Simulation summary

When Fe1 H1 Mn1 O3 (space group #11) is calculated with r2SCAN+U+rVV10, the maximum on-site magnetic moment is 4.13 μB, the magnetic polarization J is 0.00 T and the energy by which FM order is favored over the best competing order is -94 meV per magnetic atom. We ran DFT (r2SCAN) on cubic perovskite BaRuO3 (space group Pm-3m) and found that its enthalpy of formation is -2.0 eV/atom. When a (001)-oriented Ag1 Hg2 In1 Se4 surface (space group #121) is calculated with r2SCAN+rVV10, the ionization potential (IP) is 5.5 eV. When Bi5 Ni2 Sc1 Y2 (space group #11) is calculated with r2SCAN+rVV10, the net magnetization is 0.0 μB per atom. We ran DFT (r2SCAN) on Mn3IrH (space group P-4m2) and found that its volume is 12 Å^3/atom. We ran r2SCAN+U on Cu1 Na7 O24 Os4 Ta4 (space group #146) and found that its ρ is 7.66 g cm⁻³ and its E_compound − E_competing phases is 32 meV/atom. When Co2 Hf2 N5 Nb1 (space group #8) is calculated with DFT (r2SCAN), the maximum on-site magnetic moment is 1.90 μB, the magnetic polarization J is 0.00 T and the energy by which FM order is favored over the best competing order is -45 meV per magnetic atom. We ran DFT (r2SCAN) on Be1 Fe1 Si1 (space group #129) and found that its bulk modulus is 137 GPa. As measured, SbAs (stibarsen, R-3m) has a density of 6.307 g/cm³ (calculated from X-ray cell). When SbAs (antimony arsenide) (space group #12) is calculated with r2SCAN+rVV10, the ρ is 5.97 g cm⁻³, the E_compound − E_competing phases is 28 meV/atom, the crystal binding energy relative to isolated atoms is 2.91 eV/atom and the D(EF) is 0.05 per eV per atom. We ran DFT (r2SCAN) on N2 O3 Ti4 (space group #143) and found that its volume is 10 Å^3/atom. When Cu1 F7 Hg1 (space group #15) is calculated with hybrid DFT (HSE06), the computed band gap is 2.7 eV. When a (100)-oriented surface of MgB2O4 (magnesium metaborate) (space group #15) is calculated with DFT (r2SCAN), the γ_surf is 0.4 J/m2.